Computed values

formula	case	theory	remark	isotropic ⁷⁵As hyperfine coupling a [MHz]	axial ⁷⁵As hyperfine coupling b (A∥ = a + 2b) [MHz]
gallium arsenide GaAs	Be replacing Ga neighboring an As-site vacancy, charge +1, spin 1/2, about Cs symmetry, nucleus: As with 4 Ga at 2.45 to 2.47 Å, 2.45 Å from the atom with the most spin	PBEsol on HSE06 geometries	this charge is never the stable one; the isotropic part lacks core polarization; in a test radical the isotropic part was over 25% off the all-electron value	26.0	13.7